Computed values

* Ca4Al2N, (110) film, about 8 Å thick (on the ordered crystal's own axes), with Ba for the outermost Ca: HSE12s density of electronic states g(E) within roughly 0.2 eV on either side of the Fermi level 0.361 states/eV per atom